a-SiO2, surface OH number density = 4.1 per nm², etch step (*O)SiF3 + HF(g) + NH3(g) → *OH + NH3(g) + SiF4(g) (HF breaking the last Si-O back bond, with NH3 as the proton's relay; once the site has reacted with 2 HF), starting geometry around one Si atom: Si-F bonds of 1.57, 1.57 and 1.57 Å, Si-O bond of 1.59 Å, in a cell of 1.45 nm²; ωB97M-V//r2SCAN+rVV10 with a CCSD(T) cluster correction (remark: r2SCAN+rVV10 missed its lab check on barriers; a higher saddle may lie on the way; a lower path may exist; a structure isn't fully relaxed; one patch of a glass that a learned potential made; one site of one small amorphous model; the saddle covers only a later part of the step; the saddle may be that of another motion; the surface is metastable, as it has a lower form); transition-state energy relative to the separated reactants -0.74 eV
hydrogenated amorphous Si network (H12Si108) in which 10% of the atoms are H, reaction Si-H + HBr → Si-Br + H2 of one molecule with one Si-H bond, 2-bond average, typical sites; PBE0-D3(BJ) on r2SCAN+rVV10 geometries (remark: barely checked against measurements; a learned potential made the glass; some cells of the glass have a lower form; probably about 0.2 eV too low, to judge by coupled cluster on molecules; the molecule may have easier ways to react); E(TS) − E(free molecule) − E(empty glass) 0.97 eV
non-crystalline ZnSnO3, reaction Zn-O + NH3 → Zn-NH2 + H-O of one molecule with one Zn-O bond, for one 2.01 Å bond chosen for a low-energy transition state, attacked Zn bonded to 4 O, leaving O bonded to 2 Sn and 1 Zn at 98° and 132° to that bond; r2SCAN+rVV10 (remark: barely checked against measurements; a learned potential made the glass; other bonds change too; probably about 0.2 eV too low, to judge by coupled cluster on molecules; the search is unsure in glasses with a metal; the energy may include a settling of the glass; a higher saddle may lie on the way); E(TS) − E(free molecule) − E(empty glass) 0.67 eV
non-crystalline GeSe, reaction Ge-Ge + H2 → Ge-H + H-Ge of one molecule with one Ge-Ge bond, reaction at one typical bond 2.55 Å long, with 2 Se and 2 Ge around the attacked germanium and 3 Se and 1 Ge around the outgoing one, whose remaining bonds lie 105°, 115° and 132° from the reacting bond; r2SCAN on r2SCAN+rVV10 geometries (remark: barely checked against measurements; a learned potential made the glass; other bonds change too; probably about 0.2 eV too low, to judge by coupled cluster on molecules; includes a lasting rearrangement of the glass; a higher saddle may lie on the way); E(TS) − E(free molecule) − E(empty glass) 1.68 eV